DFT results

At the rev-vdW-DF2 level, As substituting for Te (site 2 of 2) in Pt2SSe2Te in Pm (1 in 4) shows a density of states within about 0.4 eV of the Fermi energy of 0.230 states/eV per atom.
At the DFT (PBEsol) level, a Zn substitutional on In in Ti3Cu4In in P4/mmm (1 in every 4 substituted) shows a density of states within about 0.4 eV of the Fermi energy of 0.879 states/eV per atom, a spin polarization around the Fermi energy of 5.99 %, a net magnetic moment of the simulation cell (spin only) of 6.951 Bohr magnetons and a highest spin magnetic moment among all atomic sites of 0.686 Bohr magnetons.
At the OFR2 level, Hf5Te4Se4 in C2/m shows a density of states within about 0.4 eV of the Fermi energy of 0.433 states/eV per atom.
According to r2SCAN meta-GGA, a neutral La antisite on the Ag site in La5AgSn2 in I4/mmm (32-atom supercell) has a density of states within about 0.4 eV of the Fermi energy of 1.019 states/eV per atom.
According to r2SCAN meta-GGA, Ti4Ru5Al in P4/mmm has a density of states within about 0.4 eV of the Fermi energy of 0.276 states/eV per atom.
According to HSE03, V substituting for Ti (site 2 of 3) in Ti10Ge7 in P-31m (1 in 20) has a density of states within about 0.4 eV of the Fermi energy of 0.534 states/eV per atom.
According to r2SCAN meta-GGA, a neutral Al vacancy in Ca2GaAl in Cmcm (32-atom cell) has a density of states within about 0.4 eV of the Fermi energy of 0.559 states/eV per atom.
At the DFT (PBEsol) level, an In substitutional on Pd (site 3 of 4) in Nb2PtPd9 in P4/mmm (1 in every 18 substituted) shows a density of states within about 0.4 eV of the Fermi energy of 0.751 states/eV per atom.
At the r²SCAN+SOC level, a Ca substitutional on Zr (8-fold site) in Mn5Si3-type Zr5Si3 in P6_3/mcm (doped with 5% calcium) shows a density of states within about 0.4 eV of the Fermi energy of 0.509 states/eV per atom.
At the vdW-DF level, Sn2ReWS6Se2 in Cm shows a density of states within about 0.4 eV of the Fermi energy of 0.313 states/eV per atom.
According to BEEF-vdW, TaW3S3Se5 in Cm has a density of states within about 0.4 eV of the Fermi energy of 0.309 states/eV per atom.
According to MS1, L12 AuCu3 has a density of states within about 0.4 eV of the Fermi energy of 0.284 states/eV per atom.
At the HSE06+D3(BJ) level, a Si substitutional on C in ZnC in P-3m1 (1 in every 18 substituted) shows a density of states within about 0.4 eV of the Fermi energy of 0.146 states/eV per atom.
According to GAM, a neutral H interstitial in Mg10LaPd2 in P-1 (26-atom cell) has a density of states within about 0.4 eV of the Fermi energy of 0.584 states/eV per atom.
At the r2SCAN meta-GGA level, a neutral Pd antisite on the In site in La3Pd2CuIn3 in P31m (27-atom supercell) shows a density of states within about 0.4 eV of the Fermi energy of 0.578 states/eV per atom.
According to PBEsol+U, PtNiPb2O6 in R3 (remark: not the ground state) has a density of states within about 0.4 eV of the Fermi energy of 0.274 states/eV per atom, a spin polarization around the Fermi energy of -8.74 % and a highest spin magnetic moment among all atomic sites of 1.736 Bohr magnetons.
According to r2SCAN meta-GGA, CoPd3PtNi4 in Fmm2 has a density of states within about 0.4 eV of the Fermi energy of 0.909 states/eV per atom, a spin polarization around the Fermi energy of -66.44 %, a highest spin magnetic moment among all atomic sites of 2.220 Bohr magnetons and a ΔE_mix vs. I4/mmm CoPt4Ni4 and I4/mmm CoPd4Ni4 of -5.521 meV/atom.
At the r2SCAN meta-GGA level, Hf2ZrFe9 in R-3m shows a density of states within about 0.4 eV of the Fermi energy of 0.502 states/eV per atom, a spin polarization around the Fermi energy of -14.09 % and a highest spin magnetic moment among all atomic sites of 2.424 Bohr magnetons.
According to r2SCAN meta-GGA, BaRuIrAs2 in I-4m2 has a density of states within about 0.4 eV of the Fermi energy of 0.405 states/eV per atom.
At the r2SCAN meta-GGA level, SrLa4Te5 in I4/mmm shows a density of states within about 0.4 eV of the Fermi energy of 0.613 states/eV per atom.
According to r2SCAN meta-GGA, a neutral Te vacancy (next to 1 La and 5 Y) in LaY3Te4 in Cmmm (48-atom cell) has a density of states within about 0.4 eV of the Fermi energy of 0.614 states/eV per atom.
According to r2SCAN meta-GGA, a Br substitutional on C in Mo2GaC MAX phase in P6_3/mmc (1 in every 8 substituted) has a density of states within about 0.4 eV of the Fermi energy of 0.514 states/eV per atom.
At the HSE06 hybrid DFT level, an Ag substitutional on Mg in YbMgSi in Pnma (1 in every 8 substituted) shows a density of states within about 0.4 eV of the Fermi energy of 0.313 states/eV per atom.
At the DFT (PBEsol) level, a neutral Au antisite on the Ni site in Ni4AuGa3 in P4/mmm (32-atom supercell) shows a density of states within about 0.4 eV of the Fermi energy of 0.484 states/eV per atom.